We ran r2SCAN meta-GGA on an H atom (of a hydroxyl; nearest O at 0.990 and 1.77 Å; its O has Zn at 1.92 Å (which has 4 O), In at 2.18 Å (5 O)) at interstitial H (charge +1; as a hydroxyl; nearest metals Zn at 2.4 Å, In at 2.5 Å, Ga at 2.5 Å, Ga at 2.5 Å and Zn at 2.6 Å) in amorphous mixed oxide of indium, gallium and zinc in the atomic proportions 2:1:2 (remark: such values missed their lab check, which had only other elements; a learned potential made the glass) and found that its C_Q (e²qQ/h) of ²H is 0.216 MHz and its electric-field-gradient (EFG) asymmetry η is 0.02.
When FeB-type titanium monosilicide [Pnma, no. 62] (setting with b shortest and a longest) is calculated with r²SCAN + Boltzmann transport with electron-phonon scattering (remark: this method missed its lab check), the a-axis phonon-limited resistivity at 295 K is 21.0 micro-ohm cm, the phonon-limited electrical resistivity along b at 295 K is 20.2 micro-ohm cm, the electrical resistivity due to phonon scattering at 295 K, current along c is 20.3 micro-ohm cm, the phonon-limited ρ (295 K, from direction-averaged σ) is 20.5 micro-ohm cm and the λ_mfp at 295 K, from ρλ/ρ_e-ph is 15.2 nm.
We ran r²SCAN-D4//ωB97X-D3(BJ) on an intermediate of the gas-phase protolysis Ru(dmpd)2 + HCl → Ru(dmpd)Cl + Hdmpd (singlet, whose only reacting bonds are the old Ru-C and the new H-C; Hdmpd: 2,4-dimethyl-1,3-pentadiene, dmpd: 2,4-dimethylpentadienyl) (remark: not checked against measurements) and found that its ΔH(298 K) relative to separated reactants is 28.6 kJ mol⁻¹.
When an O atom (bonded to 1 Ga and 2 Zn; to 2 Ga and 1 Zn without the defect; 3.53 Å from the defect) at an O vacancy (charge 0; the missing O was bonded to 2 Ga and 1 Zn; nearest metals Ga at 1.4 Å, Ga at 1.4 Å, Zn at 2.1 Å, In at 3.1 Å and Zn at 3.2 Å) in amorphous In-Ga-Zn oxide (In:Ga:Zn = 1:1:2) is calculated with r2SCAN meta-GGA (remark: not checked against measurements; a learned potential made the glass; with the core hole its sign may differ), the initial-state contribution to the O 1s binding energy shift from the average over O atoms in the defect-free film is -0.43 eV and the O 1s binding energy shift without final-state effects, relative to the same atom in the absence of the defect is -0.20 eV.
When a C atom (bonded to 2 C and O, and to N of the surface) of intact adsorbed acetylacetone (enol) on clean (0001) surface of β-Si3N4 (adsorption density 0.67 nm⁻²) is calculated with r²SCAN on r²SCAN+rVV10 geometries (remark: the surface is metastable, as it has a lower form; at best metastable, as a reacted form is lower), the atoms-in-molecules (AIM) charge on C in the ground state is 0.78 e, the Q_Bader of C (final state, incl. core-hole charge) is -0.26 e and the change in adsorbate Bader electron population from the ground state to the core-hole state (overestimates electron transfer) is 0.73.
When an Al_i center in bixbyite diindium trioxide [Ia-3, no. 206] is calculated with HSE06 hybrid DFT (remark: a further charge may be stable; a lower state may be missing; this method missed its lab check), the most positive stable charge state is 3 e and the lowest charge state that is stable is 0.00 e.
When the reaction Ru(tmm)(CO)3 → Ru(tmm)(CO)2* + CO (Ru(tmm)(CO)3 = tricarbonyl(trimethylenemethane)ruthenium) at a full inhibitor layer of acetic acid (bound by AcOH + OH* → C2H3O2* + H2O; 5.4 per nm²), less one molecule per cell, on a-Al2O3 (7.2 OH/nm²) (1.11 nm² periodic slab model) is calculated with optB88-vdW//r²SCAN+rVV10 (remark: not checked against measurements; from a constrained structure, not a true saddle; one patch of a glass that a learned potential made; the reference layer relaxed to a lower form; the slab has a lower form), the apparent activation energy relative to the separated reactants is 2.48 eV, the activation barrier from the adsorbed state is 3.26 eV and the shift of the transition-state energy by the inhibitor, inhibited less uninhibited surface, each at its best site is 1.91 eV.
We ran HSE06 on r²SCAN+rVV10 geometries on an α-PbO2-type TiO2 supercell (12 formula units) containing 2 Nd on the Ti sublattice and 1 oxygen vacancy (most stable arrangement identified, P1 cell fully relaxed at 0 GPa) (remark: not checked against measurements; the α-PbO2-type cell is partly reconstructed; the α-PbO2-type cell's phonons weren't tested; 4f levels left out) and found that its calculated energy band gap is 4.1 eV.
We ran DLPNO-CCSD(T)/CBS//B3LYP-D4 plus ωB97M-V/SMD solvation on the cleavage of the Si–H bond in the silicon cluster model Si(SiH3)F2–H by HF in aqueous solution (3 extra explicit H2O, [etchant] = 1 M, associative pathway) (remark: this method missed its lab check) and found that its relative Gibbs energy of the pre-reactive complex (25 °C, separated reactants as zero) is 25.0 kJ mol⁻¹, its ΔG_TS1 referenced to the separate reactants (Si–F bond making and H transfer, T = 25 °C) is 29.4 kJ mol⁻¹, its relative Gibbs energy of the intermediate adduct (25 °C, separated reactants taken as zero) is 22.6 kJ mol⁻¹, its Gibbs free energy ΔG at 25 °C of the second transition state, in which the Si–H bond breaks and hydrogen is transferred, referenced to infinitely separated reactants is 58.6 kJ mol⁻¹ and its G(product complex) − G(separated reactants) at 25 °C is -65.0 kJ mol⁻¹.
We ran LAK on r²SCAN geometries on an In atom (bonded to 4 O; 3.91 Å from the defect) at interstitial H (charge -1; as H on metal; nearest metals In at 1.8 Å, In at 2.2 Å, Ga at 2.9 Å, In at 3.0 Å and Zn at 3.7 Å) in amorphous mixed oxide of indium, gallium and zinc in the atomic proportions 3:1:1 (remark: such values missed their lab check, which had only other elements; a learned potential made the glass; usually not the lowest form at this charge; includes a lasting rearrangement of the glass) and found that its quadrupole coupling constant C_Q of ¹¹⁵In is 206 MHz.
We ran DD-PBE0 on HSE06 geometries on the Cl_C-V_Si complex in 4H-carborundum (4H polytype, charge +1, spin 1, on the hexagonal site of Si and the quasi-cubic site of C, about Cs symmetry, nucleus: Si with 4 C at 1.82 to 1.91 Å, 4.52 Å from the atom with the most spin) and found that its integrated spin magnetization in the atom's Voronoi volume is 0.016 electrons.
We ran harmonic transition-state theory on rev-vdW-DF2 on the reaction Ru(PhEt)(chd)* → Ru(chd)* + PhEt* on Ru(10-11) (PhEt: ethylbenzene, chd: 1,3-cyclohexadiene) (remark: this method missed its lab check on barriers; the path may rise further; only an estimate, as no saddle converged) and found that its log10 k_f(200 °C) in s⁻¹ is 5.0, its log10 k_f(300 °C) in s⁻¹ is 6.4, its log10 k_f(400 °C) in s⁻¹ is 7.4, its log10 of the reverse reaction rate per site in s⁻¹ at unit coverages and 300 °C is -21.8 and its log10 of the reaction probability per gas-surface collision at 300 °C is 0.0.
When the reaction Hf(NEtMe)4 → Hf(NEtMe)3* + NEtMe* (Hf(NEtMe)4 = tetrakis(ethylmethylamido)hafnium) on amorphous WO3 with an OH density of 4.1 nm⁻², as a model of native W oxide (1.46 nm² periodic slab model) is calculated with r²SCAN+rVV10 (remark: this method missed its lab check on barriers; from a constrained structure, not a true saddle; one patch of a glass that a learned potential made), the activation barrier from the adsorbed state is 0.32 eV and the apparent activation energy relative to the separated reactants is -1.59 eV.
When AgBa [Pnma, no. 62] (r2SCAN-optimized geometry with lattice parameters b < c < a) is calculated with LAK + Boltzmann transport with a constant mean free path (remark: the same calculation in r2SCAN missed its lab check; the mean Hall coefficient's sign depends on the scattering that is assumed), the effective carrier density derived from the magnitude of the averaged Hall coefficient at 295 K is 1.86 ×10²² cm⁻³ and the Hall-effect mobility at 295 K per nm of carrier mean free path is 1.09 cm2/V·s.
When a vacuum-separated Hf0.5Zr0.5O2 (101) slab containing 12 cation layers and constructed from the monoclinic structure (space group P21/c) (Hf and Zr ordered on alternating planes, unpassivated) is calculated with LDA on r²SCAN+rVV10 geometries (remark: not checked against measurements), the surface energy γ (mean of both faces) is 1.9 J/m2, the ΔE vs. bulk monoclinic (P21/c) is 410.0 meV per cation and the absolute electrostatic potential energy difference between the vacuum regions on either side of the slab is 0.01 eV.
When a S_O center in rocksalt magnesium monoxide (charge 0, atom: O with 6 Mg at 1.97 to 2.13 Å, 4.2 Å from the defect) is calculated with r2SCAN meta-GGA, the QTAIM atomic charge of O in the ground state is -1.67 e and the Δq_Bader(O) relative to the pristine bulk is 0.00 e.
We ran r²SCAN on HSE06 geometries on a Cu_Hf center in monoclinic hafnium(IV) oxide [P2_1/c, no. 14] (charge -2, spin 1/2, about C1 symmetry, nucleus: Cu with 4 O at 1.91 to 2.11 Å, part of the defect and with the most spin) (remark: transition-metal guests' couplings missed their lab check; the orbital term is left out, and may be large) and found that its dipolar ⁶³Cu hyperfine coupling A_dip (A∥ = A_iso + 2A_dip) is -256 MHz.
When the gas-phase dissociative electron attachment e⁻ + PbCl4 → PbCl3⁻ + Cl is calculated with ωB97M-V//ωB97X-D3(BJ) (remark: not checked against measurements), the thermochemical threshold E_th(0 K) is -2.22 eV.
We ran PBE0-D3(BJ) on gaseous Ti(NMe2)(OiPr)3 and found that its permanent electric dipole moment is 0.85 D, its E_HOMO is -6.13 eV, its calculated ΔE_HOMO-LUMO is 5.65 eV, its zero-point energy (ZPE) is 988.2 kJ mol⁻¹, its S⦵(298 K) is 678 J/(mol K) and its harmonic frequency of the mode with the highest IR intensity is 1177 cm^-1.
When a Zr_i center in diamond cubic elemental silicon (charge +2, spin 1, about C3v symmetry, nucleus: Si with 4 Si at 2.35 to 2.53 Å and 1 Zr at 2.79 Å, 2.79 Å from the atom with the most spin, mean of 3 alike) is calculated with PBEsol on HSE06 geometries, the integrated spin magnetization in the atom's Voronoi volume is 0.069 electrons.
We ran HSE06-D3(BJ)//r²SCAN+rVV10 on the etch step (*Ge)2(*GeH)GeH + F(g) → (*Ge)2(*GeH)Ge• + HF(g) (F• taking H) on hydrogen-passivated Ge(100)-2×1 surface with one hydrogen atom on each dimer atom (lateral cell size: 1.28 nm²) (remark: not checked against measurements) and found that its net energy change from isolated reactants to isolated products is -2.80 eV, its energy change on forming the adsorbed products from the separated reactants is -2.94 eV and its desorption energy of the gas-phase product is 0.15 eV.
We ran rev-vdW-DF2 on SiH3SiH2 adsorbed on Mo(110) with an Cl precoverage of 8.9 nm⁻² (periodic surface cell of 1.12 square nanometres) (remark: an adsorbed state may be short-lived) and found that its d_min(Si–Mo), adsorbate Si to surface Mo is 2.52 Å, its d_min(H–Mo), adsorbate H to surface Mo is 1.86 Å, its largest Si-H bond length inside the adsorbate is 1.66 Å and its Si–Si bond length in the adsorbate is 2.35 Å.
We ran DFT (PBEsol) on the asymmetric 35.4° grain boundary (1 -4 1)/(-11 -4 5) (Σ27) in fcc Cu (remark: not checked against measurements) and found that its GBE is 1.08 J/m2.
When cadmium-doped ZrO2 in the polar Pca2_1 phase, Cd on 6.25% of cation sites with compensating V_O on 3.12% of O sites (unstressed, one Zr30Cd2O62 SQS, +P to −P along the lowest unconstrained path located, 32 f.u. switched) is calculated with r²SCAN+rVV10 (remark: not checked against measurements), the polarization switching barrier is 27.6 meV per formula unit.